Computed values

When 2H-silicon carbide [P6₃mc, hexagonal] (from an initial WZ structure) is calculated with LDA, the energy relative to the Imm2 phase is -659.0 meV/atom. We ran LAK on tetragonal NaLaZr₂O₆ [I4̄2m, tetragonal] (remark: doubtful: it includes the strain energy of another functional's geometry) and found that its energy relative to the Imm2 phase is 18.81 meV/atom.